Computed values

Compound; System; Functional; Result
SnPtSe₄; two-dimensional (2D) nanosheet; PET-MAD-S 1.6+D3(BJ) (machine-learned potential); mean in-plane Young's modulus of the sheet 65.85 N/m
GeBi₂Se₂Te₂; two-dimensional (2D) nanosheet; rVV10; mean in-plane Young's modulus of the sheet 68.67 N/m
germanium telluride (GeTe); two-dimensional (2D) nanosheet; DFT (PBEsol); mean in-plane Young's modulus of the sheet 50.18 N/m
SnSSe; two-dimensional (2D) nanosheet; DFT (PBE); mean in-plane Young's modulus of the sheet 60.24 N/m
Bi₂SeTe₂; two-dimensional (2D) nanosheet; DFT (PBEsol); mean in-plane Young's modulus of the sheet 53.68 N/m
vanadium diselenide (VSe₂); two-dimensional (2D) nanosheet; MACE-MPA-0 (machine-learned potential); mean in-plane Young's modulus of the sheet 56.73 N/m
tungsten diselenide (WSe₂); two-dimensional (2D) nanosheet; PET-OMAD-S (machine-learned potential); mean in-plane Young's modulus of the sheet 116.9 N/m
MoSSe; two-dimensional (2D) nanosheet; DFT (PBEsol); mean in-plane Young's modulus of the sheet 123.1 N/m
calcium bromide (CaBr₂); two-dimensional (2D) nanosheet; RPBE; mean in-plane Young's modulus of the sheet 19.73 N/m
molybdenum diselenide (MoSe₂); two-dimensional (2D) nanosheet; DFT (PBEsol); mean in-plane Young's modulus of the sheet 113.3 N/m
CdI2; sheet; PET-OMat-S (machine-learned potential); mean in-plane Young's modulus of the sheet 18.91 N/m
WS2; sheet; DFT (LDA); mean in-plane Young's modulus of the sheet 151.8 N/m
gallium telluride (GaTe); two-dimensional (2D) nanosheet; DFT (LDA); mean in-plane Young's modulus of the sheet 63.97 N/m
BiAsSeTe₂; two-dimensional (2D) nanosheet; MACE-MPA-0 (machine-learned potential); mean in-plane Young's modulus of the sheet 43.52 N/m
boron arsenide (BAs); two-dimensional (2D) nanosheet; DFT (PBE); mean in-plane Young's modulus of the sheet 116.2 N/m
vanadium disulfide (VS₂); two-dimensional (2D) nanosheet; PET-OMat-S (machine-learned potential); mean in-plane Young's modulus of the sheet 85.46 N/m
platinum disulfide (PtS₂); two-dimensional (2D) nanosheet; DFT (PBEsol); mean in-plane Young's modulus of the sheet 81.47 N/m
tin(II) iodide (SnI₂); two-dimensional (2D) nanosheet; DFT (PBE); mean in-plane Young's modulus of the sheet 14.79 N/m
GeO; sheet; DFT (PBEsol); mean in-plane Young's modulus of the sheet 28.94 N/m
Sb₂Se₂Te; two-dimensional (2D) nanosheet; DFT (PBEsol); mean in-plane Young's modulus of the sheet 60.71 N/m
Hf₂N₂IBr; two-dimensional (2D) nanosheet; SevenNet-0 (machine-learned potential); mean in-plane Young's modulus of the sheet 102.7 N/m
HfSeTe; two-dimensional (2D) nanosheet; DFT (PBE); mean in-plane Young's modulus of the sheet 54.43 N/m
lithium bromide (LiBr); two-dimensional (2D) nanosheet; vdW-DF; mean in-plane Young's modulus of the sheet 10.95 N/m
WSSe; two-dimensional (2D) nanosheet; DFT (LDA); mean in-plane Young's modulus of the sheet 142.3 N/m
HfSe2; sheet; PET-MAD-S 1.6 (machine-learned potential); mean in-plane Young's modulus of the sheet 62.80 N/m
CdZnF₄; two-dimensional (2D) nanosheet; DFT (PBE); mean in-plane Young's modulus of the sheet 40.92 N/m
carbon (C); two-dimensional (2D) nanosheet; GFN1-xTB (tight binding); mean in-plane Young's modulus of the sheet 346.2 N/m
In₄SSe₂Te₃; two-dimensional (2D) nanosheet; PET-OMAD-S (machine-learned potential); mean in-plane Young's modulus of the sheet 36.91 N/m
CoCl2; sheet; DFT (r2SCAN); "mean in-plane Young's modulus of the sheet 39.74 N/m; largest spin moment on one atom 2.629 μB"
indium(I) chloride (InCl); two-dimensional (2D) nanosheet; SevenNet-0 (machine-learned potential); mean in-plane Young's modulus of the sheet 9.37 N/m
SnSc2Te4; sheet; DFT (PBE); mean in-plane Young's modulus of the sheet 72.65 N/m
tungsten ditelluride (WTe₂); two-dimensional (2D) nanosheet; DFT (PBE); mean in-plane Young's modulus of the sheet 85.40 N/m